Calculated properties

Formula	System	Method	Remark	Difference of the Ta 4f binding energy from that of gaseous TaF5 (the solid's counted from the Fermi level, and the gas's from the vacuum level) [eV]	Core-level Ta 4f binding-energy shift (relative to the mean line inside the electrode) [eV]
metal-insulator-metal stack (amorphous Al2O3, TaN(001) electrodes, O excess of 4.8 atoms/nm²)	Ta atom (bonded to 6 N at 2.18 to 2.34 Å and 2 Ta at 2.77 to 2.82 Å; 2.3 Å into the electrode from the electrode's outer plane) in a stack	LAK ΔSCF on r2SCAN geometries	atoms' shifts narrowly missed their lab check; one small model of the interface; the stack has a lower, rebuilt form	-12.03	-0.39
m-HfO2(001) between two TaN(001) contacts	Ta atom (bonded to 4 N at 2.13 to 2.33 Å and 1 Ta at 3.09 Å; 2.2 Å into the electrode from the electrode's outer plane) in a stack	LAK ΔSCF on r2SCAN geometries	atoms' shifts narrowly missed their lab check; one small model of the interface; the stack has a lower, rebuilt form	-12.27	-0.41
monoclinic HfO2(001) between TaC(001) electrodes	Ta atom (bonded to 6 C at 2.20 to 2.27 Å; 4.4 Å into the electrode from the electrode's outer plane) in a stack	LAK ΔSCF on r2SCAN geometries	atoms' shifts narrowly missed their lab check; one small model of the interface	-11.85	0.00